{"formula": "KAuCl4", "sg": "P21/c", "case": "neutral Au vacancy (site 2 of 2), 24-atom cell, from the pure elements", "xc": "AM05", "remark": "doubtful: it includes the strain energy of another functional's geometry", "energy of formation [eV]": 2.64}
{"formula": "Ta3Nb2CN4", "sg": "P3m1, no. 156", "case": "neutral vacant N site (Va_{N}) (site 4 of 4), pure-element reservoirs, 40-atom supercell", "xc": "rSCAN", "remark": "doubtful: it includes the strain energy of another functional's geometry", "energy of formation [eV]": 4.32}